Relaxed structures from a DFT study of Rh(acac)(cod) adsorbed on Rh(111) precovered with 4.5 C2H5 per nm²

They can include metastable forms and reference structures, such as a clean host or a free molecule. Learned potentials proposed many of the starting structures, and made any amorphous part.

A slab (C14H35Rh100), relaxed in rev-vdW-DF2 with the first 50 atoms held:
149
Lattice="13.4753 0 0 -6.7377 11.67 0 0 0 25" pbc="T T F"
Rh 0 1.556 6
Rh 2.695 1.556 6
Rh 5.39 1.556 6
Rh 8.085 1.556 6
Rh 10.78 1.556 6
Rh -1.347 3.89 6
Rh 1.348 3.89 6
Rh 4.043 3.89 6
Rh 6.738 3.89 6
Rh 9.433 3.89 6
Rh -2.695 6.224 6
Rh 0 6.224 6
Rh 2.695 6.224 6
Rh 5.39 6.224 6
Rh 8.085 6.224 6
Rh -4.043 8.558 6
Rh -1.347 8.558 6
Rh 1.348 8.558 6
Rh 4.043 8.558 6
Rh 6.738 8.558 6
Rh -5.39 10.892 6
Rh -2.695 10.892 6
Rh 0 10.892 6
Rh 2.695 10.892 6
Rh 5.39 10.892 6
Rh 1.348 0.778 8.2
Rh 4.043 0.778 8.2
Rh 6.738 0.778 8.2
Rh 9.433 0.778 8.2
Rh 12.128 0.778 8.2
Rh 0 3.112 8.2
Rh 2.695 3.112 8.2
Rh 5.39 3.112 8.2
Rh 8.085 3.112 8.2
Rh 10.78 3.112 8.2
Rh -1.347 5.446 8.2
Rh 1.348 5.446 8.2
Rh 4.043 5.446 8.2
Rh 6.738 5.446 8.2
Rh 9.433 5.446 8.2
Rh -2.695 7.78 8.2
Rh 0 7.78 8.2
Rh 2.695 7.78 8.2
Rh 5.39 7.78 8.2
Rh 8.085 7.78 8.2
Rh -4.043 10.114 8.2
Rh -1.347 10.114 8.2
Rh 1.348 10.114 8.2
Rh 4.043 10.114 8.2
Rh 6.738 10.114 8.2
Rh 1.35 7.001 10.349
Rh 5.385 0.006 10.371
Rh 10.784 0.008 10.368
Rh 1.348 2.341 10.373
Rh 4.048 2.325 10.365
Rh 6.735 2.332 10.375
Rh 9.436 2.33 10.372
Rh 12.123 2.326 10.368
Rh -2.69 4.672 10.354
Rh 0.007 4.663 10.373
Rh 2.689 4.66 10.369
Rh 5.386 4.668 10.354
Rh 8.087 4.67 10.374
Rh -1.349 7.01 10.373
Rh 4.046 7.007 10.371
Rh 6.75 7.001 10.365
Rh 9.426 7.004 10.368
Rh -5.39 9.345 10.371
Rh -2.687 9.332 10.372
Rh -0.006 9.335 10.374
Rh 2.704 9.331 10.372
Rh 5.382 9.331 10.373
Rh -6.731 11.664 10.368
Rh -4.051 11.664 10.372
Rh 1.349 11.663 10.357
Rh 2.703 1.55 12.514
Rh 8.09 1.548 12.522
Rh 0.003 1.554 12.512
Rh -1.34 3.892 12.515
Rh 4.048 3.884 12.513
Rh 6.737 3.891 12.524
Rh 9.437 3.894 12.52
Rh -2.698 6.224 12.516
Rh 0.007 6.217 12.521
Rh 2.697 6.223 12.518
Rh 5.392 6.221 12.51
Rh -4.039 8.553 12.516
Rh 1.356 8.559 12.52
Rh 6.739 8.557 12.512
Rh -2.69 10.889 12.518
Rh -0.001 10.89 12.52
Rh 2.7 10.893 12.52
Rh 5.388 10.896 12.513
Rh 5.406 1.552 12.687
Rh 10.784 1.577 12.684
Rh 1.359 3.887 12.683
Rh 8.078 6.219 12.684
Rh -1.326 8.54 12.689
Rh 4.047 8.558 12.69
Rh -5.387 10.887 12.681
C 5.433 1.576 14.78
C 10.843 1.687 14.774
C 1.376 3.77 14.775
C 8.053 6.264 14.778
C -1.259 8.448 14.779
C 4.128 8.455 14.78
C -5.511 10.904 14.772
H 1.101 0.295 15.048
H 1.423 2.693 15.016
H 7.869 7.319 15.048
H 5.13 8.059 15.022
H 7.029 10.373 15.019
H 10.059 0.985 15.099
H 4.5 1.071 15.084
H 11.824 1.272 15.061
H 7.588 1.437 15.116
H 5.351 2.64 15.056
H 9.671 3.514 15.053
H -2.04 3.771 15.092
H 0.387 4.147 15.085
H 3.494 4.16 15.146
H 7.173 4.292 15.124
H 9.085 6.008 15.075
H 0.093 6.753 15.066
H 3.384 7.691 15.058
H -2.169 7.896 15.068
H 0.906 8.343 15.077
H -1.368 9.495 15.104
H 2.465 5.611 15.212
H 6 5.633 15.189
H -4.197 9.217 15.214
H 2.885 10.196 15.224
H 4.633 10.527 15.247
H -3.378 10.795 15.23
H 0.011 11.537 15.162
C 6.65 0.936 15.423
C 10.633 3.064 15.373
C 2.499 4.534 15.449
C 7.038 5.346 15.434
C -0.019 7.811 15.374
C 3.869 9.769 15.489
C -4.323 10.281 15.478
H 6.592 1.004 16.528
H 10.612 3.013 16.48
H 7.138 5.375 16.538
H -0.061 7.824 16.482
H 2.433 4.437 16.551
H 3.882 9.628 16.588
H -4.449 10.334 16.578

A slab (C14H35Rh100), relaxed in rev-vdW-DF2 with the first 50 atoms held:
149
Lattice="13.4753 0 0 -6.7377 11.67 0 0 0 25" pbc="T T F"
Rh 0 1.556 6
Rh 2.695 1.556 6
Rh 5.39 1.556 6
Rh 8.085 1.556 6
Rh 10.78 1.556 6
Rh -1.347 3.89 6
Rh 1.348 3.89 6
Rh 4.043 3.89 6
Rh 6.738 3.89 6
Rh 9.433 3.89 6
Rh -2.695 6.224 6
Rh 0 6.224 6
Rh 2.695 6.224 6
Rh 5.39 6.224 6
Rh 8.085 6.224 6
Rh -4.043 8.558 6
Rh -1.347 8.558 6
Rh 1.348 8.558 6
Rh 4.043 8.558 6
Rh 6.738 8.558 6
Rh -5.39 10.892 6
Rh -2.695 10.892 6
Rh 0 10.892 6
Rh 2.695 10.892 6
Rh 5.39 10.892 6
Rh 1.348 0.778 8.2
Rh 4.043 0.778 8.2
Rh 6.738 0.778 8.2
Rh 9.433 0.778 8.2
Rh 12.128 0.778 8.2
Rh 0 3.112 8.2
Rh 2.695 3.112 8.2
Rh 5.39 3.112 8.2
Rh 8.085 3.112 8.2
Rh 10.78 3.112 8.2
Rh -1.347 5.446 8.2
Rh 1.348 5.446 8.2
Rh 4.043 5.446 8.2
Rh 6.738 5.446 8.2
Rh 9.433 5.446 8.2
Rh -2.695 7.78 8.2
Rh 0 7.78 8.2
Rh 2.695 7.78 8.2
Rh 5.39 7.78 8.2
Rh 8.085 7.78 8.2
Rh -4.043 10.114 8.2
Rh -1.347 10.114 8.2
Rh 1.348 10.114 8.2
Rh 4.043 10.114 8.2
Rh 6.738 10.114 8.2
Rh 5.39 0.008 10.368
Rh 10.774 0 10.373
Rh 1.353 2.342 10.368
Rh 4.051 2.328 10.372
Rh 6.729 2.329 10.372
Rh 9.428 2.342 10.368
Rh 12.13 2.327 10.356
Rh 0.004 4.663 10.372
Rh 2.692 4.659 10.37
Rh 5.39 4.676 10.377
Rh 8.089 4.66 10.368
Rh 10.777 4.666 10.375
Rh -1.345 7.004 10.375
Rh 1.353 7.005 10.354
Rh 4.05 6.996 10.372
Rh 6.731 6.995 10.37
Rh 9.429 7.001 10.355
Rh -5.388 9.341 10.371
Rh -2.684 9.333 10.364
Rh -0.007 9.336 10.366
Rh 2.694 9.344 10.372
Rh 5.392 9.335 10.351
Rh -6.728 11.666 10.372
Rh -4.051 11.665 10.374
Rh 1.356 11.667 10.368
Rh 0.007 1.557 12.518
Rh 2.698 1.56 12.518
Rh 8.089 1.556 12.511
Rh 10.782 1.555 12.516
Rh -1.344 3.884 12.52
Rh 4.049 3.886 12.519
Rh 6.742 3.887 12.52
Rh -2.699 6.224 12.526
Rh 0.004 6.229 12.52
Rh 2.703 6.224 12.515
Rh 8.089 6.215 12.516
Rh -4.042 8.554 12.51
Rh 1.349 8.559 12.514
Rh 4.045 8.563 12.518
Rh 6.739 8.561 12.519
Rh -2.696 10.887 12.509
Rh 0.004 10.882 12.508
Rh 5.395 10.893 12.523
Rh 5.398 1.545 12.685
Rh 1.35 3.912 12.683
Rh 9.448 3.881 12.687
Rh 5.397 6.236 12.682
Rh -1.353 8.552 12.681
Rh -5.387 10.894 12.689
Rh 2.705 10.886 12.687
C 5.48 1.264 14.76
C 9.468 3.816 14.78
C 1.343 4.037 14.773
C 5.325 6.338 14.774
C -1.354 8.613 14.774
C -5.306 10.822 14.78
C 2.671 10.928 14.78
H 9.2 0.309 15.046
H 4.63 0.603 15.006
H 6.412 0.706 14.962
H 0.259 5.923 15.011
H 4.415 6.914 15.014
H -1.506 9.673 15.04
H -4.371 10.29 15.025
H 10.934 2.229 15.135
H 8.596 3.202 15.061
H 0.517 3.378 15.082
H 2.292 3.574 15.089
H -1.846 3.87 15.107
H 9.275 4.857 15.09
H 5.168 5.297 15.095
H 2.034 6.089 15.097
H -2.271 6.662 15.144
H 6.705 7.997 15.12
H -0.327 8.332 15.064
H 7.321 10.183 15.076
H 1.797 10.318 15.065
H 4.828 11.006 15.136
H 0.429 1.037 15.23
H 2.204 1.16 15.16
H 7.471 6.391 15.194
H -3.418 8.023 15.196
H 4.133 9.366 15.223
H 6.265 3.225 15.316
H 4.491 3.107 15.379
C 10.741 3.282 15.41
C 1.188 5.427 15.358
C 6.548 6.948 15.433
C -2.385 7.721 15.442
C 1.368 0.503 15.462
C 3.938 10.428 15.451
C 5.426 2.552 15.56
H 10.682 3.33 16.515
H 1.133 5.385 16.464
H 6.438 6.95 16.535
H -2.282 7.76 16.545
H 1.421 0.389 16.563
H 5.479 2.338 16.646
H 3.863 10.523 16.552

A slab (C14H35Rh100), relaxed in rev-vdW-DF2 with the first 50 atoms held:
149
Lattice="13.4753 0 0 -6.7377 11.67 0 0 0 25" pbc="T T F"
Rh 0 1.556 6
Rh 2.695 1.556 6
Rh 5.39 1.556 6
Rh 8.085 1.556 6
Rh 10.78 1.556 6
Rh -1.347 3.89 6
Rh 1.348 3.89 6
Rh 4.043 3.89 6
Rh 6.738 3.89 6
Rh 9.433 3.89 6
Rh -2.695 6.224 6
Rh 0 6.224 6
Rh 2.695 6.224 6
Rh 5.39 6.224 6
Rh 8.085 6.224 6
Rh -4.043 8.558 6
Rh -1.347 8.558 6
Rh 1.348 8.558 6
Rh 4.043 8.558 6
Rh 6.738 8.558 6
Rh -5.39 10.892 6
Rh -2.695 10.892 6
Rh 0 10.892 6
Rh 2.695 10.892 6
Rh 5.39 10.892 6
Rh 1.348 0.778 8.2
Rh 4.043 0.778 8.2
Rh 6.738 0.778 8.2
Rh 9.433 0.778 8.2
Rh 12.128 0.778 8.2
Rh 0 3.112 8.2
Rh 2.695 3.112 8.2
Rh 5.39 3.112 8.2
Rh 8.085 3.112 8.2
Rh 10.78 3.112 8.2
Rh -1.347 5.446 8.2
Rh 1.348 5.446 8.2
Rh 4.043 5.446 8.2
Rh 6.738 5.446 8.2
Rh 9.433 5.446 8.2
Rh -2.695 7.78 8.2
Rh 0 7.78 8.2
Rh 2.695 7.78 8.2
Rh 5.39 7.78 8.2
Rh 8.085 7.78 8.2
Rh -4.043 10.114 8.2
Rh -1.347 10.114 8.2
Rh 1.348 10.114 8.2
Rh 4.043 10.114 8.2
Rh 6.738 10.114 8.2
Rh 2.695 0.008 10.368
Rh 8.079 0 10.373
Rh -1.342 2.342 10.368
Rh 1.356 2.328 10.372
Rh 4.034 2.329 10.372
Rh 6.733 2.342 10.368
Rh 9.435 2.327 10.356
Rh -2.691 4.663 10.372
Rh -0.004 4.66 10.37
Rh 2.694 4.676 10.377
Rh 5.394 4.66 10.368
Rh 8.082 4.666 10.375
Rh -4.041 7.004 10.374
Rh -1.342 7.005 10.354
Rh 1.355 6.996 10.372
Rh 4.036 6.995 10.37
Rh 6.733 7.001 10.355
Rh -5.379 9.333 10.365
Rh -2.702 9.336 10.366
Rh -0.001 9.344 10.372
Rh 2.697 9.335 10.35
Rh 5.393 9.341 10.371
Rh -1.34 11.667 10.368
Rh 4.052 11.666 10.372
Rh 6.729 11.666 10.374
Rh 0.003 1.56 12.518
Rh 5.394 1.556 12.511
Rh 8.087 1.554 12.515
Rh 10.787 1.557 12.518
Rh 1.354 3.886 12.518
Rh 4.047 3.887 12.52
Rh 9.437 3.884 12.521
Rh -2.691 6.229 12.52
Rh 0.007 6.224 12.515
Rh 5.394 6.215 12.516
Rh 8.082 6.224 12.526
Rh -1.346 8.559 12.514
Rh 1.35 8.563 12.518
Rh 4.044 8.561 12.518
Rh 6.739 8.554 12.51
Rh -5.391 10.887 12.51
Rh -2.691 10.882 12.508
Rh 2.699 10.893 12.522
Rh 2.703 1.545 12.685
Rh -1.345 3.912 12.683
Rh 6.754 3.88 12.687
Rh 2.702 6.237 12.683
Rh -4.048 8.552 12.681
Rh 0.01 10.886 12.688
Rh 5.393 10.894 12.689
C 2.787 1.276 14.762
C 6.782 3.812 14.78
C -1.347 4.032 14.773
C 2.622 6.347 14.774
C -4.052 8.612 14.775
C 5.464 10.814 14.78
C -0.029 10.926 14.781
H 6.482 0.304 15.045
H 1.938 0.617 15.011
H 3.719 0.718 14.965
H -2.425 5.92 15.021
H 1.731 6.953 15.009
H -4.209 9.672 15.041
H 6.397 10.279 15.027
H 8.249 2.224 15.129
H 5.911 3.197 15.063
H 11.3 3.376 15.083
H -0.399 3.565 15.087
H 8.945 3.865 15.097
H 6.59 4.851 15.093
H 2.428 5.312 15.095
H -0.65 6.082 15.096
H 8.513 6.657 15.142
H 4.051 7.961 15.131
H -3.023 8.336 15.065
H 4.614 10.177 15.072
H -0.895 10.303 15.064
H 2.125 11.039 15.139
H 11.203 1.031 15.229
H -0.497 1.149 15.169
H 4.768 6.332 15.196
H 7.362 8.014 15.197
H 1.457 9.389 15.227
H 3.573 3.241 15.301
H 1.799 3.122 15.373
C 8.058 3.278 15.404
C -1.495 5.421 15.361
C 3.861 6.916 15.437
C 8.396 7.716 15.442
C 12.139 0.494 15.465
C 1.244 10.447 15.453
C 2.736 2.569 15.554
H 8.005 3.326 16.51
H -1.543 5.378 16.468
H 3.751 6.914 16.54
H 8.499 7.753 16.545
H 12.186 0.378 16.566
H 2.793 2.362 16.641
H 1.166 10.542 16.555

A slab (C14H35Rh100), relaxed in rev-vdW-DF2 with the first 50 atoms held:
149
Lattice="13.4753 0 0 -6.7377 11.67 0 0 0 25" pbc="T T F"
Rh 0 1.556 6
Rh 2.695 1.556 6
Rh 5.39 1.556 6
Rh 8.085 1.556 6
Rh 10.78 1.556 6
Rh -1.347 3.89 6
Rh 1.348 3.89 6
Rh 4.043 3.89 6
Rh 6.738 3.89 6
Rh 9.433 3.89 6
Rh -2.695 6.224 6
Rh 0 6.224 6
Rh 2.695 6.224 6
Rh 5.39 6.224 6
Rh 8.085 6.224 6
Rh -4.043 8.558 6
Rh -1.347 8.558 6
Rh 1.348 8.558 6
Rh 4.043 8.558 6
Rh 6.738 8.558 6
Rh -5.39 10.892 6
Rh -2.695 10.892 6
Rh 0 10.892 6
Rh 2.695 10.892 6
Rh 5.39 10.892 6
Rh 1.348 0.778 8.2
Rh 4.043 0.778 8.2
Rh 6.738 0.778 8.2
Rh 9.433 0.778 8.2
Rh 12.128 0.778 8.2
Rh 0 3.112 8.2
Rh 2.695 3.112 8.2
Rh 5.39 3.112 8.2
Rh 8.085 3.112 8.2
Rh 10.78 3.112 8.2
Rh -1.347 5.446 8.2
Rh 1.348 5.446 8.2
Rh 4.043 5.446 8.2
Rh 6.738 5.446 8.2
Rh 9.433 5.446 8.2
Rh -2.695 7.78 8.2
Rh 0 7.78 8.2
Rh 2.695 7.78 8.2
Rh 5.39 7.78 8.2
Rh 8.085 7.78 8.2
Rh -4.043 10.114 8.2
Rh -1.347 10.114 8.2
Rh 1.348 10.114 8.2
Rh 4.043 10.114 8.2
Rh 6.738 10.114 8.2
Rh 1.349 7.003 10.348
Rh 5.386 0.007 10.368
Rh 10.786 0.008 10.368
Rh 1.347 2.34 10.373
Rh 4.047 2.325 10.366
Rh 6.734 2.333 10.374
Rh 9.437 2.331 10.372
Rh 12.124 2.325 10.37
Rh -2.689 4.673 10.356
Rh 0.008 4.661 10.371
Rh 2.688 4.661 10.372
Rh 5.385 4.668 10.353
Rh 8.088 4.67 10.374
Rh -1.347 7.009 10.373
Rh 4.045 7.007 10.372
Rh 6.749 6.999 10.365
Rh 9.426 7.002 10.367
Rh -5.389 9.343 10.369
Rh -2.685 9.33 10.371
Rh -0.004 9.336 10.371
Rh 2.707 9.333 10.37
Rh 5.383 9.332 10.374
Rh -6.729 11.663 10.372
Rh -4.05 11.664 10.371
Rh 1.351 11.664 10.356
Rh 0.004 1.554 12.518
Rh 2.699 1.556 12.516
Rh 8.087 1.55 12.52
Rh -1.339 3.89 12.515
Rh 4.045 3.884 12.514
Rh 6.732 3.887 12.524
Rh 9.437 3.896 12.521
Rh -2.696 6.226 12.518
Rh 0.003 6.226 12.519
Rh 2.697 6.227 12.52
Rh 5.387 6.221 12.51
Rh -4.04 8.549 12.512
Rh 1.355 8.557 12.516
Rh 6.74 8.557 12.511
Rh -2.692 10.889 12.512
Rh 0.004 10.891 12.514
Rh 2.7 10.892 12.519
Rh 5.393 10.897 12.519
Rh 5.402 1.547 12.684
Rh 10.78 1.579 12.684
Rh 1.353 3.905 12.687
Rh 8.069 6.214 12.682
Rh -1.34 8.556 12.69
Rh 4.047 8.561 12.688
Rh -5.382 10.887 12.684
C 5.379 1.491 14.778
C 10.758 1.709 14.774
C 1.355 3.939 14.78
C 7.958 6.216 14.774
C 4.144 8.502 14.778
C -1.217 8.642 14.779
C -5.305 10.694 14.769
H 4.564 0.798 15.047
H 9.724 3.622 15.017
H 5.084 7.977 15.021
H -0.173 8.376 15.022
H -1.367 9.704 15.039
H 7.336 10.021 15.033
H -4.36 10.167 14.99
H 9.909 1.077 15.078
H 11.688 1.216 15.098
H 7.526 1.731 15.124
H 5.079 2.51 15.077
H 0.515 3.287 15.071
H 2.297 3.446 15.072
H -1.973 3.745 15.09
H 6.995 4.272 15.052
H 5.869 5.652 15.118
H 0.313 5.837 15.089
H 8.966 5.913 15.098
H 2.091 5.959 15.15
H 7.808 7.273 15.057
H 3.301 7.859 15.082
H 4.907 10.516 15.142
H 6.965 0.041 15.186
H -2.106 6.692 15.208
H 3.133 10.382 15.226
H 0.414 0.88 15.301
H 2.185 1.013 15.264
H -3.249 8.051 15.309
C 6.685 1.081 15.433
C 10.642 3.103 15.359
C 1.234 5.313 15.408
C 6.892 5.325 15.381
C 1.35 0.339 15.519
C -2.207 7.752 15.504
C 4.077 9.856 15.453
H 6.61 1.15 16.536
H 10.594 3.064 16.466
H 1.199 5.239 16.513
H 6.963 5.323 16.488
H 1.386 0.167 16.613
H -2.046 7.802 16.599
H 4.14 9.749 16.555

A slab (C27H54O2Rh101), relaxed in rev-vdW-DF2 with the first 50 atoms held:
184
Lattice="13.4753 0 0 -6.7377 11.67 0 0 0 30" pbc="T T F"
Rh 0 1.556 6
Rh 2.695 1.556 6
Rh 5.39 1.556 6
Rh 8.085 1.556 6
Rh 10.78 1.556 6
Rh -1.347 3.89 6
Rh 1.348 3.89 6
Rh 4.043 3.89 6
Rh 6.738 3.89 6
Rh 9.433 3.89 6
Rh -2.695 6.224 6
Rh 0 6.224 6
Rh 2.695 6.224 6
Rh 5.39 6.224 6
Rh 8.085 6.224 6
Rh -4.043 8.558 6
Rh -1.347 8.558 6
Rh 1.348 8.558 6
Rh 4.043 8.558 6
Rh 6.738 8.558 6
Rh -5.39 10.892 6
Rh -2.695 10.892 6
Rh 0 10.892 6
Rh 2.695 10.892 6
Rh 5.39 10.892 6
Rh 1.348 0.778 8.2
Rh 4.043 0.778 8.2
Rh 6.738 0.778 8.2
Rh 9.433 0.778 8.2
Rh 12.128 0.778 8.2
Rh 0 3.112 8.2
Rh 2.695 3.112 8.2
Rh 5.39 3.112 8.2
Rh 8.085 3.112 8.2
Rh 10.78 3.112 8.2
Rh -1.347 5.446 8.2
Rh 1.348 5.446 8.2
Rh 4.043 5.446 8.2
Rh 6.738 5.446 8.2
Rh 9.433 5.446 8.2
Rh -2.695 7.78 8.2
Rh 0 7.78 8.2
Rh 2.695 7.78 8.2
Rh 5.39 7.78 8.2
Rh 8.085 7.78 8.2
Rh -4.043 10.114 8.2
Rh -1.347 10.114 8.2
Rh 1.348 10.114 8.2
Rh 4.043 10.114 8.2
Rh 6.738 10.114 8.2
Rh 5.391 4.668 10.346
Rh 0.007 -0.001 10.366
Rh 5.386 0.011 10.371
Rh 8.084 -0.001 10.355
Rh 10.788 0.013 10.371
Rh 1.343 2.337 10.361
Rh 4.048 2.326 10.371
Rh 6.738 2.33 10.377
Rh 9.442 2.336 10.365
Rh 12.126 2.334 10.385
Rh -2.684 4.664 10.365
Rh -0.012 4.663 10.373
Rh 2.69 4.671 10.366
Rh 8.088 4.673 10.38
Rh -1.348 7.01 10.368
Rh 1.351 6.989 10.374
Rh 4.039 6.995 10.37
Rh 6.749 6.996 10.369
Rh 9.427 6.998 10.374
Rh -5.385 9.341 10.368
Rh -2.686 9.333 10.37
Rh -0.01 9.33 10.372
Rh 2.692 9.333 10.355
Rh 5.392 9.33 10.361
Rh -4.048 11.661 10.368
Rh -0.007 1.547 12.521
Rh 2.694 1.553 12.519
Rh 8.086 1.551 12.523
Rh 1.34 3.883 12.52
Rh 4.043 3.892 12.503
Rh 6.745 3.904 12.526
Rh 9.44 3.905 12.511
Rh -2.695 6.233 12.511
Rh 0 6.228 12.516
Rh 5.392 6.224 12.515
Rh 4.038 8.55 12.53
Rh -4.04 8.565 12.513
Rh 1.353 8.553 12.519
Rh 6.739 8.557 12.52
Rh -2.691 10.911 12.514
Rh 0.008 10.894 12.52
Rh 2.7 10.864 12.512
Rh 5.4 10.872 12.517
Rh 10.757 1.527 12.649
Rh 5.392 1.596 12.7
Rh -1.358 3.898 12.678
Rh 2.697 6.197 12.68
Rh 8.086 6.237 12.7
Rh -1.343 8.584 12.682
Rh -5.385 10.895 12.675
H 8.251 1.394 14.646
C 10.426 1.097 14.679
H 10.415 0 14.809
C 5.433 1.822 14.787
C -1.397 3.979 14.772
C 2.67 6.048 14.769
C 8.195 6.338 14.792
C -1.333 8.692 14.773
C -5.277 10.819 14.764
H 6.845 3.5 14.883
H 1.364 4.297 14.968
H -0.309 5.864 15.024
H 9.046 7.003 15.02
H 4.104 8.97 15.019
H -4.305 10.356 15.007
H -0.25 10.565 15.026
H 6.105 1.022 15.127
H 4.411 1.577 15.12
H -0.602 3.281 15.086
H 11.111 3.556 15.07
H 5.146 3.965 15.139
H 8.467 5.317 15.111
H -2.08 6.007 15.128
H 3.675 6.372 15.082
H 1.947 6.823 15.075
H -0.503 8.036 15.077
H -2.282 8.225 15.087
H 7.404 10.114 15.057
H -2.022 10.736 15.122
H 0.326 0.96 15.209
H 2.093 1.201 15.178
H 11.332 1.475 15.178
C 9.157 1.707 15.231
H 9.18 2.809 15.243
H 3.089 3.939 15.177
H 6.058 6.195 15.235
H 6.681 7.861 15.2
C 5.881 3.167 15.326
C 2.316 4.699 15.367
C -1.226 5.354 15.375
C -1.179 10.07 15.374
H 2.143 10.161 15.394
C 1.295 0.488 15.456
C 6.932 6.823 15.481
C 3.87 9.055 16.103
H 5.497 10.574 16.064
H 1.714 8.678 16.237
H 8.953 1.352 16.259
C 2.415 9.536 16.264
H 6.048 3.12 16.422
H 2.189 4.779 16.466
H -1.163 5.301 16.481
H 3.997 8.042 16.514
H -1.117 10.017 16.48
H 1.317 0.367 16.557
H 7.054 6.804 16.584
C 4.867 9.999 16.754
H 0.576 2.803 17.105
C 2.208 10.347 17.523
H 1.388 11.075 17.481
O 12.295 1.021 17.895
Rh 3.954 11.423 18.028
C 0.113 2.974 18.087
H 7.999 3.483 18.089
C 5.342 9.837 18.073
C -1.223 2.276 18.15
H 0.033 4.052 18.269
H 3.003 7.874 18.343
H 6.315 10.284 18.31
C 11.103 3.018 18.476
O 9.46 1.279 18.631
H -2.241 4.092 18.604
C 9.808 2.514 18.676
H 0.783 2.53 18.84
H 5.352 7.789 18.785
C 2.648 9.951 18.806
C 8.679 3.474 18.956
C 4.88 8.761 19.032
H 9.032 4.496 19.137
C 3.344 8.623 19.074
H 2.151 10.414 19.666
H 8.097 3.122 19.82
H 5.245 9.033 20.036
H 3.039 8.245 20.062
